crystal  space group  case  functional  remark  surface energy σ [J/m2]
GdNiC$_2$  Amm2  (101) facet  DFT-r2SCAN  -  1.71
Sr$_2$Pb(AsO$_4$)$_2$  R$\bar{3}$m  (0001) facet  DFT-PBEsol  -  0.59
zinc-blende cadmium selenide  -  (211) facet  DFT-r2SCAN  -  0.52
CuV(PO$_4$)$_2$  P$\bar{1}$  (01$\bar{1}$) facet  r2SCAN+U+rVV10  -  0.98
Ti$_2$Ni$_3$Zn  P6$_3$/mmc  (11$\bar{2}$2) facet  DFT-r2SCAN  -  2.11
CuPaF$_6$  R$\bar{3}$  (0001) facet  r2SCAN+rVV10  -  0.24
Ti5Sn2N3  R-3m  (10-11) surface  r2SCAN+rVV10  -  1.67
CuNb2Te4  Pm  (10-1) surface  r2SCAN+rVV10  -  0.48
chalcopyrite zinc tin arsenide  I$\bar{4}$2d  (211) facet  r2SCAN+rVV10  -  0.83
Hf$_2$Zr$_2$N$_3$  C2/m  (201) facet  DFT-r2SCAN  -  1.92
Ag$_2$BeSnS$_4$  I$\bar{4}$2m  (001) facet  DFT-r2SCAN  -  0.53
Ba$_2$Si$_5$N$_8$  Pmn2$_1$  (001) facet  r2SCAN+rVV10  may be polar  2.25
Sc$_4$Au$_3$Al  R$\bar{3}$m  (01$\bar{1}$8) facet  r2SCAN+rVV10  -  1.45
MgCd2Te3  Cc  (101) surface  r2SCAN+rVV10  -  0.41
A15 Zr$_3$Hg  -  (211) facet  DFT-r2SCAN  -  1.80
Ni5Si2  P4/mmm  (312) surface, no spin  DFT-r2SCAN  -  2.16
In8GeSi7O28  Cm  (100) surface  DFT-r2SCAN  -  1.18
SbTe$_5$  P2/m  (102) facet  r2SCAN+rVV10  -  0.38
Cu$_3$In  Pmmn  (010) facet  DFT-r2SCAN  -  1.21
K$_2$AsH  Cmcm  (221) facet  DFT-r2SCAN  -  0.20
CaAl2O4  P21/m  (010) surface  r2SCAN+rVV10  -  1.29
NbPdGe  Pnma  (210) facet  r2SCAN+rVV10  -  1.92
TlCdCl3  Pnma  (101) surface  r2SCAN+rVV10  -  0.26
TiVIr$_2$  Cmcm  (201) facet  DFT-r2SCAN  -  2.79
Sm$_2$RhGe$_3$  Fmmm  (113) facet  DFT-r2SCAN  -  1.24
Mg$_6$GaGe$_2$  P$\bar{6}$2m  (20$\bar{2}$1) facet  DFT-r2SCAN  -  0.81
trirutile nickel tantalate  -  (110) facet  r2SCAN+U  -  1.09
Ni$_5$Al$_6$  Immm  (001) facet, nonmagnetic calculation  DFT-r2SCAN  -  1.82
Mg$_3$RhIn  Cmcm  (112) facet  DFT-r2SCAN  -  1.09
NbWS$_4$  Pm  (001) facet  r2SCAN+D4  -  0.18
Pb$_2$SeS  R$\bar{3}$m  (10$\bar{1}$7) facet  r2SCAN+rVV10  -  0.46
Pd16B3  C2/c  (31-1) surface  RPBE  -  1.27